Computed values

Ca3N (P63/mcm), O substituting for N, 1 in 6 by r²SCAN => lattice constant a 6.573 Å, lattice constant c 6.236 Å, mean distance from the doped site to its 6 nearest neighbours 2.426 Å, change in volume per atom -1.213 %
WMoNi2 (P4/mmm), Fe substituting for W, 1 in 8 by r²SCAN => density of states within about 0.4 eV of the Fermi level 0.900 states/eV per atom, spin polarisation near the Fermi level -2.00 %, largest spin moment on one atom 2.957 μB
Ba3PbTi2Nb2O12 (I4mm) by GGA-PBEsol => volume 13.0 Å³ per atom
PdNiCu2 (R-3m), (11-20) surface, 5.2 Å film by GGA-PBEsol => surface energy 2.04 J/m²